First-principles data

With r2SCAN meta-GGA, we obtain for FeAl2B6 (C2/m) a net spin moment of 0.3 Bohr magnetons per atom. With DFT (PBE), we obtain for spinel CdCr2Se4 (Fd-3m) (+1% uniaxial strain along [111]) a net spin moment of 0.9 Bohr magnetons per atom. Measurements on unstrained CdCr2Se4 (spinel, Fd-3m) find a saturation moment per atom of 0.854 μB. With AM05, we obtain for Al4 Co1 Mg1 O8 (F4̄3m, #216) a net spin moment of 0.2 Bohr magnetons per atom. With DFT (PBEsol), we obtain for Co3 Ni1 Ru3 (R3m, #160) (remark: doubtful) a net spin moment of 0.6 Bohr magnetons per atom.